Simulation summary

r2SCAN meta-GGA predicts that Ba₄CaTi₅O₁₅ (barium calcium titanium oxide) (space group P4/mmm, tetragonal) has a basal-plane hole effective mass of 1.9 m₀ and a hole effective mass along c of 4.4 m₀.

r2SCAN+U+rVV10 predicts that Cs3KV2Br9 (space group C2/m) has an effective mass of holes at an angle of 12° to [101] of 6.6 m₀, a hole effective mass along the b axis of 41 m₀ and an effective mass of holes at an angle of 6° to [10−1] of 44 m₀.

r2SCAN+rVV10 predicts that C₁₄H₂₂O₂ (space group P2₁, monoclinic) has an effective mass of holes at an angle of 16° to [10−1] of 36 m₀ and a hole effective mass along the b axis of 48 m₀.

r2SCAN+rVV10 gives SrV2O2F8 (space group C2/m) a hole effective mass along the b axis of 6.6 m₀, a hole effective mass at 16 degrees from the crystallographic a direction of 6.9 m₀ and an effective hole mass along a direction tilted 16° from the normal to the a–b plane of 8.9 m₀.

r2SCAN meta-GGA predicts that Pb4Zr3TiO12 (space group P1) has a hole effective mass at 23° from the normal to the bc plane of 0.60 m₀, an effective mass of holes at an angle of 2° to [1−1−1] of 1.1 m₀ and an effective mass of holes at an angle of 29° to [110] of 1.2 m₀.

r2SCAN meta-GGA predicts that CsLiAc₂O₄ (cesium lithium actinium oxide) (space group Cmcm, orthorhombic) has a hole effective mass along the a axis of 1.7 m₀, a hole effective mass along the b axis of 4.3 m₀ and a hole effective mass along c of 6.0 m₀.

r2SCAN meta-GGA gives RuP₃O₉ (space group C2/c, monoclinic) a hole effective mass along c of 8.9 m₀ and a hole effective mass along the b axis of 13 m₀.

r2SCAN+rVV10 gives Cs₄Cu₂BiAs (cesium copper bismuth arsenide) (space group Amm2, orthorhombic) a hole effective mass along the b axis of 1.4 m₀, a hole effective mass along the a axis of 2.3 m₀ and a hole effective mass along c of 3.7 m₀.

r2SCAN meta-GGA predicts that LiEuCu₂F₈ (lithium europium copper fluoride) (space group I422, tetragonal) has a basal-plane hole effective mass of 16 m₀ and a hole effective mass along c of 48 m₀.

r2SCAN+rVV10 predicts that Rb₆MgS₄ (rubidium magnesium sulfide) (space group P6₃mc, hexagonal) has a basal-plane hole effective mass of 2.2 m₀ and a hole effective mass along c of 3.0 m₀.

r2SCAN+rVV10 gives Ag₂CO₃ (space group C2/c, monoclinic) a hole effective mass along the b axis of 0.86 m₀ and a hole effective mass along [101] of 0.91 m₀.

r2SCAN meta-GGA gives K2Li2IrO4 (space group C2/m) a hole effective mass along the b axis of 1.4 m₀, a hole effective mass along the a axis of 2.5 m₀ and an out-of-plane hole effective mass (⊥ ab) of 28 m₀.

r2SCAN meta-GGA gives Pr2Be2GeO7 (space group P-421m) a basal-plane hole effective mass of 7.3 m₀ and a hole effective mass along c of 9.4 m₀.

r2SCAN meta-GGA predicts that Mg3ZnO4 (space group Pmmm) has a hole effective mass along the b axis of 0.86 m₀, a hole effective mass along c of 2.6 m₀ and a hole effective mass along the a axis of 4.4 m₀.

r2SCAN meta-GGA predicts that MgZr(PO₄)₂·4H₂O (space group P-1, triclinic) has a m_h* (⊥ bc plane) of 3.3 m₀ and an effective mass of holes at 11° to the c-axis of 46 m₀.

r2SCAN+U+rVV10 gives CsMnSn2Cl8 (space group P-1) a hole effective mass at 19° from the normal to the bc plane of 1.6 m₀, an effective mass of holes at an angle of 11° to [1−11] of 2.8 m₀ and an effective mass of holes at an angle of 22° to [011] of 6.6 m₀.

r2SCAN+rVV10 gives C₃H₆F₃O₃SSe₂ (space group P-1, triclinic) a hole effective mass along the b axis of 0.80 m₀ and a hole effective mass at 10° from the normal to the bc plane of 9.7 m₀.

r2SCAN+U gives Zn₃Mn₃O₈ (zinc manganese oxide) (space group C2/m, monoclinic) a hole effective mass along the b axis of 1.4 m₀, an effective mass of holes at an angle of 19° to [101] of 1.8 m₀ and an effective mass of holes at an angle of 15° to [10−1] of 3.9 m₀.

r2SCAN+rVV10 predicts that K₂TeI₄Cl₂ (space group C2/m, monoclinic) has a hole effective mass along the b axis of 0.70 m₀, an effective mass of holes at 2° to the c-axis of 0.91 m₀ and a hole effective mass at 2° from the normal to the bc plane of 25 m₀.

r2SCAN meta-GGA predicts that Ba₃GeO₅ (space group I4/mcm, tetragonal) has a basal-plane hole effective mass of 0.93 m₀.

r2SCAN+rVV10 gives C₂H₈Cl₂CoN₄S₂ (space group Cc, monoclinic) a hole effective mass at 2 degrees from the crystallographic a direction of 2.6 m₀, an effective hole mass along a direction tilted 2° from the normal to the a–b plane of 12 m₀ and a hole effective mass along the b axis of 21 m₀.

r2SCAN+U predicts that Mn₃O₄ (manganese oxide) (space group I4₁/a, tetragonal) has a basal-plane hole effective mass of 10 m₀ and a hole effective mass along c of 12 m₀.

r2SCAN+rVV10 predicts that C₁₄H₆BiClN₂O₄ (space group P-1, triclinic) has a hole effective mass at 7° from the b axis of 1.9 m₀ and an effective mass of holes at an angle of 16° to [101] of 4.9 m₀.

r2SCAN+rVV10 predicts that C₁₀H₁₃ClO₂ (space group P2₁, monoclinic) has a hole effective mass along the a axis of 2.7 m₀ and a hole effective mass along the b axis of 5.8 m₀.